DFT results

Compound, Space group, Case, Method, Remark, Highest Γ-point phonon frequency [cm-1]
Mo3WS8, Pmm2, +1.8% shear strain between [100] and [010], PBE+D3(BJ), without LO-TO splitting, 467
In2AsSb, P-4m2, -, RPBE, without LO-TO splitting, 185
Zr2SrBaO6, Pmm2, -, MACE-MPA-0 (machine-learned potential), without LO-TO splitting, 746
Y2BiO2, I4/mmm, +1.5% biaxial strain in the (001) plane, GGA-PBEsol, without LO-TO splitting, 515